{"compound": "3R-CuScO2", "system": "N substitutional on O", "method": "r²SCAN, against HSE06's band edges", "defect's acceptor level, above the valence-band top [eV]": 0.76, "defect's deepest level, from the nearer band edge [eV]": 0.76, "peak energy of the acceptor's emission [eV]": 2.37, "defect's classical barrier to capture [eV]": 3.04}
{"compound": "CsDyZnSe3", "space_group": "Cmcm", "system": "Ca substitutional on Dy", "method": "r²SCAN+rVV10, against HSE06's band edges", "remark": "4f levels left out", "defect's acceptor level, above the valence-band top [eV]": 0.41, "defect's deepest level, from the nearer band edge [eV]": 0.41}
{"compound": "KBa5Po(BO3)3", "space_group": "I4/mcm", "system": "interstitial H", "method": "a hydrogen-like model (on r²SCAN's band mass)", "remark": "a hydrogen-like estimate", "defect's acceptor level, above the valence-band top [eV]": 0.04, "defect's deepest level, from the nearer band edge [eV]": 0.04}
{"compound": "AgZn2InS4", "space_group": "Pmn21", "system": "Na substitutional on Zn", "method": "r²SCAN, against HSE06's band edges", "defect's acceptor level, above the valence-band top [eV]": 0.16, "defect's deepest level, from the nearer band edge [eV]": 0.16}
{"compound": "Sr3Te2Br2", "space_group": "R-3m", "system": "Rb substitutional on Sr", "method": "r²SCAN+rVV10, against HSE06's band edges", "defect's acceptor level, above the valence-band top [eV]": 0.52, "defect's deepest level, from the nearer band edge [eV]": 0.52, "peak energy of the acceptor's emission [eV]": 2.29, "defect's classical barrier to capture [eV]": 4.20}
{"compound": "Be4SeS3", "space_group": "P63mc", "system": "P substitutional on S", "method": "r²SCAN, against HSE06's band edges", "defect's acceptor level, above the valence-band top [eV]": 1.34, "defect's deepest level, from the nearer band edge [eV]": 1.34, "peak energy of the acceptor's emission [eV]": 2.63, "defect's classical barrier to capture [eV]": 3.62}
{"compound": "Mg3OsI8", "space_group": "P63mc", "system": "Li substitutional on Mg", "method": "r²SCAN+rVV10, against HSE06's band edges", "defect's acceptor level, above the valence-band top [eV]": 0.87, "defect's deepest level, from the nearer band edge [eV]": 0.87, "peak energy of the acceptor's emission [eV]": 1.90, "defect's classical barrier to capture [eV]": 7.60}
{"compound": "KCa4P2I3", "space_group": "R-3m", "system": "Te substitutional on I", "method": "r²SCAN, against HSE06's band edges", "defect's acceptor level, above the valence-band top [eV]": 0.30, "defect's deepest level, from the nearer band edge [eV]": 0.30}
{"compound": "BaAg2SiTe4", "space_group": "I222", "system": "interstitial H", "method": "a hydrogen-like model (on r²SCAN+rVV10's band mass)", "remark": "a hydrogen-like estimate", "defect's acceptor level, above the valence-band top [eV]": 0.03, "defect's deepest level, from the nearer band edge [eV]": 0.03}
{"compound": "GaAl4As3P2", "space_group": "Cmc21", "system": "Ge substitutional on As", "method": "r²SCAN, against HSE06's band edges", "defect's acceptor level, above the valence-band top [eV]": 0.49, "defect's deepest level, from the nearer band edge [eV]": 0.49, "peak energy of the acceptor's emission [eV]": 1.62, "defect's classical barrier to capture [eV]": 4.69}
{"compound": "AgAlSnS4", "space_group": "I-4", "system": "Be substitutional on Al", "method": "r²SCAN, against HSE06's band edges", "defect's acceptor level, above the valence-band top [eV]": 0.65, "defect's deepest level, from the nearer band edge [eV]": 0.65, "peak energy of the acceptor's emission [eV]": 1.80, "defect's classical barrier to capture [eV]": 3.20}
{"compound": "Cu3Hg3Be3Al2BTe12", "space_group": "I-4", "system": "interstitial H", "method": "a hydrogen-like model (on r²SCAN's band mass)", "remark": "a hydrogen-like estimate", "defect's acceptor level, above the valence-band top [eV]": 0.03, "defect's deepest level, from the nearer band edge [eV]": 0.03}